compound, symmetry, case, functional, remark, result
Na2InBiI6, R3, -, HSE06, -, cell length a 8.118 Å; lattice parameter c 22.46 Å; mass density 4.397 g/cm3; nearest-neighbor distance averaged over all atoms 3.152 Å; shortest In–neighbor distance in the first coordination shell 3.416 Å; maximum first-shell In–neighbour separation r_max 3.495 Å
Pb2OPo, P4/nmm, -, PBEsol, -, formation energy per atom -0.59 eV atom⁻¹
SrSiO3, Pm-3m, biaxially strained by -1.5% in the (001) plane, HSE06, -, electron effective mass m* 0.34 m_0
ZrPt3S4Se4, P3m1, P = 1 GPa, rev-vdW-DF2, -, density of states N(E) averaged over approximately EF ± 0.4 eV 0.228 states/eV per atom
La3LuSc2O9, P3m1, -, DD-PBE0, -, theoretical minimum direct band gap 4.766 eV
Nb4Ni3, P6/mmm, -, HSE06, -, C33 405.6 GPa; C44 86.24 GPa; Poisson's ratio νH in the Hill approximation 0.277; longitudinal sound velocity vl (polycrystalline) 6.297 km/s; transverse acoustic velocity vT in polycrystalline form 3.495 km/s; elastic Debye temperature θD 475.8 K
ordered In0.2Al0.4Ga0.4Sb, Cm, Imm2 ordered phase, PET-OMat-S (machine-learned potential), -, atomic volume 31.3 A^3/atom
Sb7O5F11, C2, P = 5 GPa, evGW0@r2SCAN, -, theoretical band gap 5.58 eV
Ca5Ga2As4, Cmce, -, PET-OMat-S (machine-learned potential), without LO-TO splitting, maximum zone-center phonon frequency (no LO-TO splitting) 247 cm^-1
Ti3ZrBi2P2, P-6m2, at 2.5 GPa, r2SCAN, -, theoretical band gap 0.00 eV
ZnFeCr3AlSe8, R3m, -, HSE06, not the ground state, magnetization M 0.93 μB/atom
Ru3Zn, Imm2, -, PBEsol+DMFT, -, largest local d moment surviving at long times in the paramagnet 0.175 Bohr magnetons; instantaneous d-shell moment (maximum over sites) 1.562 Bohr magnetons; mass enhancement m*/m 1.237
Re4Fe2PtNi3, P4mm, -, r2SCAN+SOC, -, density of states N(E) averaged over approximately EF ± 0.2 eV 0.853 states/eV per atom; maximum local spin moment 2.421 Bohr magnetons; largest single-atom μ_orb (magnitude) 0.122 Bohr magnetons
ordered Na0.5Li0.5VSe1.5S0.5, C2/m, biaxially strained by -1.5% in the (001) plane, HSE06, -, theoretical band gap 0.69 eV
ordered Mg0.4Zn0.6Se0.8Te0.2, Imm2, -, MACE-MPA-0 (machine-learned potential), -, atomic volume 26.3 A^3/atom
LaCdPS, R-3m, +3.6% shear strain between [0001] and [1-100], HSE06, -, theoretical minimum direct band gap 1.250 eV
Ta2TiSi2C5, P3m1, P3m1 order with 40% unlike pairs, PET-OMAD-S (machine-learned potential), -, atomic volume 12.3 A^3/atom
Ni4In3Sn3Sb2, R3m, -, r2SCAN, -, "mass density 8.172 g/cm3; nearest-neighbor distance averaged over all atoms 2.656 Å; cell length a 4.382 Å; lattice parameter c 43.21 Å; ⟨dNN⟩ (Ni site, 8-fold coordination) 2.691 Å"
Ir3CuAl4, P2/m, -, LDA, doubtful: it includes the strain energy of another functional's geometry, formation energy per atom -0.66 eV atom⁻¹
Ti5Fe4Rh, P4/mmm, -, SevenNet-0 (machine-learned potential), -, atomic volume 13.4 A^3/atom
In3Te, Imm2, -, LDA, -, theoretical band gap 0.00 eV
Ti3FeS6, R-3, -, SevenNet-0 (machine-learned potential), -, atomic volume 16.4 A^3/atom
PbSrPBr, R3m, same cell size and shape as BaSrPBr, PET-OMat-S (machine-learned potential), -, C44 4.94 GPa; Poisson's ratio νH in the Hill approximation 0.172; longitudinal sound velocity vl (polycrystalline) 1.987 km/s; transverse acoustic velocity vT in polycrystalline form 1.251 km/s; elastic Debye temperature θD 124.9 K
Sr2TiRuO6, I4/mmm, -, PBEsol, -, magnetization M 0.20 μB/atom
SrBiFeNbO6, R3, "under biaxial strain of -2.25% in the (0001) plane, other dimensions fixed", r2SCAN, -, nearest-neighbor distance averaged over all atoms 2.050 Å; shortest O–neighbor distance in the first coordination shell 1.907 Å; maximum first-shell O–neighbour separation r_max 2.127 Å
WV2C, Cmcm, -, OFR2, -, density of states N(E) averaged over approximately EF ± 0.2 eV 0.474 states/eV per atom
MgZrF6, P4/mmm, biaxially strained by +0.8% in the (001) plane, PBEsol, -, atomic volume 16.9 A^3/atom
Sr4PbTe5, I4/mmm, -, r2SCAN, -, formation energy per atom -1.73 eV atom⁻¹
ordered Mg0.25Zn0.75O, Cm, -, LDA, -, electron effective mass m* 0.21 m_0
Fe2Co2Sn, R-3m, -, HSE03, -, magnetization M 1.88 μB/atom
MgLa2GeO6, R-3, "-3% biaxial strain in the (0001) plane, other dimensions held", PBEsol, -, direction-averaged in-plane stress σip (positive for tension) -13.82 GPa
CuPd4Se, C2/m, -, PBEsol+DMFT, -, largest local d moment surviving at long times in the paramagnet 0.031 Bohr magnetons; instantaneous d-shell moment (maximum over sites) 0.686 Bohr magnetons; mass enhancement m*/m 1.054